Computed values

| Compound | Symmetry | System | Theory | Atomic volume [Å³/atom] |
|---|---|---|---|---|
| ZnSnO2 | P4mm | at 2 GPa | rev-vdW-DF2 | 15.9 |
| ordered CdTe0.25Se0.5S0.25 | P-42m | - | PET-OMat-S+D3(BJ) (machine-learned potential) | 29.2 |
| GeSi2O6 | C222 | +2% biaxial strain in the (010) plane | SevenNet-l3i5 (machine-learned potential) | 15.1 |
| Ga4Al2Sb2PN3 | Pm | - | MACE-MPA-0 (machine-learned potential) | 19.3 |